{"compound": "SrCN2", "space_group": "C2/m", "method": "r2SCANh", "electronic dielectric constant": 3.00, "frequency of the lowest Γ-point optical mode [1/cm]": 42, "highest phonon frequency at Γ with the non-analytical term correction [1/cm]": 2168}
{"compound": "RbYHf2O6", "space_group": "P2/m", "method": "r2SCAN0", "electronic dielectric constant": 2.87, "frequency of the lowest Γ-point optical mode [1/cm]": 46, "highest phonon frequency at Γ with the non-analytical term correction [1/cm]": 760}
{"compound": "Li3Ta3OS2F12", "space_group": "Cmcm", "method": "r2SCANh", "electronic dielectric constant": 2.28, "frequency of the lowest Γ-point optical mode [1/cm]": -12, "highest phonon frequency at Γ with the non-analytical term correction [1/cm]": 908}
{"compound": "brannerite-type ZnV2O6", "space_group": "C2/m", "method": "r2SCAN+U", "electronic dielectric constant": 5.32, "lowest optic-mode frequency ω_opt,min [1/cm]": 72, "highest phonon frequency at Γ with the non-analytical term correction [1/cm]": 985, "maximum principal refractive index n_max": 2.43, "maximum principal value of the vanadium Born effective charge tensor [e]": 6.51}
{"compound": "TiV2O6", "space_group": "Amm2", "method": "HSE06, on the structure from r2SCAN+U", "electronic dielectric constant": 6.79}
{"compound": "Hf3Ti7O20", "space_group": "P2/c", "method": "DFT-HSE06", "electronic dielectric constant": 5.29, "frequency of the lowest Γ-point optical mode [1/cm]": 48, "highest phonon frequency at Γ with the non-analytical term correction [1/cm]": 873}
{"compound": "NaVO3", "space_group": "Amm2", "method": "r2SCAN+U", "electronic dielectric constant": 4.88, "lowest optic-mode frequency ω_opt,min [1/cm]": 129, "highest phonon frequency at Γ with the non-analytical term correction [1/cm]": 957, "maximum principal refractive index n_max": 2.47, "maximum principal value of the vanadium Born effective charge tensor [e]": 8.11}
{"compound": "Li2Cu6Ti3GeO12", "space_group": "P-1", "method": "r2SCAN+U", "electronic dielectric constant": 5.98, "frequency of the lowest Γ-point optical mode [1/cm]": 54, "highest phonon frequency at Γ with the non-analytical term correction [1/cm]": 779, "static birefringence": 1.66, "wavenumber of the lowest infrared-active vibration [1/cm]": 126}
{"compound": "La2O2(O2)", "space_group": "P-1", "method": "DFT-r2SCAN", "electronic dielectric constant": 3.64}
{"compound": "TiNbO3N", "space_group": "C2/m", "method": "r2SCAN+U", "electronic dielectric constant": 6.49, "frequency of the lowest Γ-point optical mode [1/cm]": 88, "highest phonon frequency at Γ with the non-analytical term correction [1/cm]": 941}
{"compound": "HgSi2O5", "space_group": "P-1", "method": "r2SCAN0", "electronic dielectric constant": 2.50, "frequency of the lowest Γ-point optical mode [1/cm]": 23, "highest phonon frequency at Γ with the non-analytical term correction [1/cm]": 1219}
{"compound": "alpha-Bi2O3", "space_group": "P2_1/c", "method": "r2SCANh", "electronic dielectric constant": 5.51, "frequency of the lowest Γ-point optical mode [1/cm]": 37, "highest phonon frequency at Γ with the non-analytical term correction [1/cm]": 588}
{"compound": "YWN3", "space_group": "C2/c", "method": "DFT-HSE06", "electronic dielectric constant": 6.00, "frequency of the lowest Γ-point optical mode [1/cm]": 68, "highest phonon frequency at Γ with the non-analytical term correction [1/cm]": 1075}
{"compound": "Na5Cu3Ti4O12", "space_group": "C2/m", "method": "r2SCANh", "electronic dielectric constant": 4.76, "frequency of the lowest Γ-point optical mode [1/cm]": 61, "highest phonon frequency at Γ with the non-analytical term correction [1/cm]": 788, "static birefringence": 2.18, "wavenumber of the lowest infrared-active vibration [1/cm]": 114}
{"compound": "Na3PO4", "space_group": "P-43n", "method": "DFT-r2SCAN", "electronic dielectric constant": 2.26, "frequency of the lowest Γ-point optical mode [1/cm]": -70, "highest phonon frequency at Γ with the non-analytical term correction [1/cm]": 1080}
{"compound": "LiAl(CN2)2", "space_group": "I-42d", "method": "B3LYP", "electronic dielectric constant": 2.75, "frequency of the lowest Γ-point optical mode [1/cm]": 66, "highest phonon frequency at Γ with the non-analytical term correction [1/cm]": 2314}
{"compound": "CoTiTa2O8", "space_group": "Cmmm", "method": "HSE06, on the structure from r2SCAN+U", "electronic dielectric constant": 5.18}
{"compound": "FeV3O8", "space_group": "Amm2", "method": "HSE06, on the structure from r2SCAN+U", "electronic dielectric constant": 6.39}
{"compound": "Sr4Be2Al6O3(BO3)8", "space_group": "R32", "method": "DFT-r2SCAN", "electronic dielectric constant": 2.32, "frequency of the lowest Γ-point optical mode [1/cm]": 24, "highest phonon frequency at Γ with the non-analytical term correction [1/cm]": 1415}
{"compound": "BN", "space_group": "F-43m", "method": "DFT-r2SCAN", "electronic dielectric constant": 4.45, "frequency of the lowest Γ-point optical mode [1/cm]": 1044, "highest phonon frequency at Γ with the non-analytical term correction [1/cm]": 1302, "mean infrared-active phonon frequency [1/cm]": 1044, "experiment": "electronic permittivity = 4.5 (cubic, 300 K)"}
{"compound": "Al3O3(PO4)", "space_group": "P31m", "method": "DFT-r2SCAN", "electronic dielectric constant": 2.50, "frequency of the lowest Γ-point optical mode [1/cm]": 192, "highest phonon frequency at Γ with the non-analytical term correction [1/cm]": 1315}
{"compound": "Ra(N3)F", "space_group": "P4/nmm", "method": "DFT-HSE06", "electronic dielectric constant": 2.64, "frequency of the lowest Γ-point optical mode [1/cm]": 49, "highest phonon frequency at Γ with the non-analytical term correction [1/cm]": 2306}
{"compound": "ScAlN2", "space_group": "Pna21", "method": "DFT-r2SCAN", "electronic dielectric constant": 5.36, "frequency of the lowest Γ-point optical mode [1/cm]": 164, "highest phonon frequency at Γ with the non-analytical term correction [1/cm]": 843}
{"compound": "Cr4Ti5GeO18", "space_group": "P1", "method": "HSEsol", "electronic dielectric constant": 5.27, "frequency of the lowest Γ-point optical mode [1/cm]": 145, "highest phonon frequency at Γ with the non-analytical term correction [1/cm]": 881, "static birefringence": 2.05, "wavenumber of the lowest infrared-active vibration [1/cm]": 149}
{"compound": "Rb3As4OCl6F7", "space_group": "P1", "method": "DFT-HSE06", "electronic dielectric constant": 2.31, "frequency of the lowest Γ-point optical mode [1/cm]": 17, "highest phonon frequency at Γ with the non-analytical term correction [1/cm]": 812}
{"compound": "IrTaO4", "space_group": "P2_12_12", "method": "r2SCANh", "electronic dielectric constant": 7.15, "frequency of the lowest Γ-point optical mode [1/cm]": 39, "highest phonon frequency at Γ with the non-analytical term correction [1/cm]": 848}
{"compound": "RaF2", "space_group": "Fm-3m", "method": "PBE0", "electronic dielectric constant": 2.23, "frequency of the lowest Γ-point optical mode [1/cm]": 160, "highest phonon frequency at Γ with the non-analytical term correction [1/cm]": 310}
{"compound": "MgWO4", "space_group": "C2/m", "method": "r2SCAN+U", "electronic dielectric constant": 3.81, "frequency of the lowest Γ-point optical mode [1/cm]": -54, "highest phonon frequency at Γ with the non-analytical term correction [1/cm]": 1038}
{"compound": "TiWO5", "space_group": "I4", "method": "r2SCAN+U", "electronic dielectric constant": 5.19, "frequency of the lowest Γ-point optical mode [1/cm]": 46, "highest phonon frequency at Γ with the non-analytical term correction [1/cm]": 1043, "wavenumber of the lowest infrared-active vibration [1/cm]": 46, "static birefringence": 0.82}
{"compound": "Ca2V2O7", "space_group": "Ima2", "method": "DFT-r2SCAN", "electronic dielectric constant": 5.31, "frequency of the lowest Γ-point optical mode [1/cm]": 55, "highest phonon frequency at Γ with the non-analytical term correction [1/cm]": 916, "mean infrared-active phonon frequency [1/cm]": 86}
{"compound": "Ag2SiTe2Se", "space_group": "Cmc2_1", "method": "HSEsol", "electronic dielectric constant": 8.63, "frequency of the lowest Γ-point optical mode [1/cm]": 24, "highest phonon frequency at Γ with the non-analytical term correction [1/cm]": 406}
{"compound": "Li5Nb5WO18", "space_group": "P1", "method": "r2SCANh", "electronic dielectric constant": 3.94, "frequency of the lowest Γ-point optical mode [1/cm]": 77, "highest phonon frequency at Γ with the non-analytical term correction [1/cm]": 882}